Simulation summary

Compound & Space group & Case & Method & Remark & Result & measured \\
\hline
InPdMg$_4$ & I422 & - & revTPSS & - & electronic DOS in a window of about ±0.2 eV centered on the Fermi energy 0.331 states/eV per atom & - \\
NbTa$_2$Cs$_3$O$_9$ & Cmmm & - & DFT (PBEsol) & - & formation energy from the elements -2.45 eV/atom & - \\
Au$_8$SF$_6$ & R-3 & - & r2SCAN meta-GGA & doubtful: two programs disagree under PBEsol & c-axis lattice parameter 9.839 Å & - \\
Hf4RhCu & P4/mmm & - & DFT-LDA & - & electronic DOS in a window of about ±0.2 eV centered on the Fermi energy 0.556 states/eV per atom & - \\
In$_3$Ga$_2$P$_3$Bi$_2$ & R3m & - & r2SCAN meta-GGA & - & computed band gap 0.00 eV & - \\
ZnRhTi & C2/c & - & DFT (PBEsol) & - & softest optical mode frequency at q = 0 (negative if unstable) 103.0 1/cm & - \\
OsMn$_2$Si & Pmmm & - & r2SCAN meta-GGA & doubtful & magnetization M 0.50 μB per atom & - \\
Al$_5$Ag$_3$ & P-6m2 & - & PET-OMat-S (machine-learned potential) & - & softest optical mode frequency at q = 0 (negative if unstable) 27.68 1/cm & - \\
HgMg$_3$Te$_4$ & Pm & - & SevenNet-l3i5 (machine-learned potential) & - & softest optical mode frequency at q = 0 (negative if unstable) 19.92 1/cm & - \\
InCdCrF$_6$ & P312 & in the MoCdInF$_6$ lattice & r2SCAN meta-GGA & doubtful: two programs disagree under PBEsol & largest atomic spin magnetic moment 2.577 μB & - \\
Mg2LaNbO6 & R3 & - & r²SCAN+D3(BJ) & - & orientationally averaged effective hole mass (harmonic average) 1.690 m₀ & - \\
VHf$_3$C$_4$ & Pm-3m & - & r2SCAN meta-GGA & - & lattice parameter a 4.536 Å; crystal density 11.29 g/cm³; mean nearest-neighbour (NN) spacing 2.268 Å & - \\
Ge$_4$RuP$_4$ & P1 & (001)-plane biaxial strain: -3% & HSE06 hybrid DFT & - & softest optical mode frequency at q = 0 (negative if unstable) 142.1 1/cm & - \\
MAX-phase AlTi$_2$N & - & shear strain of +1.12% between the [0001] and [11-20] directions & HSE06 hybrid DFT & - & computed band gap 0.00 eV & unstrained AlTi2N (MAX phase, P63/mmc): band gap = 0 eV (a metal, no gap) \\
zircon dysprosium vanadate & - & - & DFT (PBEsol) & - & lattice parameter a 7.121 Å; c-axis lattice parameter 6.229 Å; crystal density 5.835 g/cm³; mean nearest-neighbour (NN) spacing 1.806 Å & a = 7.143, c = 6.313 Å (zircon) \\
HfCu$_2$P$_2$ & P-3m1 & - & DFT (PBEsol) & without LO-TO splitting & top zone-centre optical mode 357 1/cm & - \\